Crystal	Space group	Theory	Remark	Calculated band gap [eV]
AsSb3Se6	Cm	hybrid DFT (HSE06)	doubtful: the gap is so narrow that the bands may be crossed or inverted	0.09
ordered In₀.₇₅Al₀.₁₂₅Ga₀.₁₂₅P	P1	HSE06@PBE	-	1.44